DFT results

Task: estimate the DFT (PBEsol) result for CdSbAlS4 [I-4] (at 3 GPa).
Answer: unit cell dimension a 5.385 Å, unit-cell parameter c 10.86 Å, ρ 4.106 g/cm^3, mean nearest-neighbour distance 2.342 Å, shortest S–neighbor distance in the first coordination shell 2.251 Å and longest S bond length in the first coordination shell 2.629 Å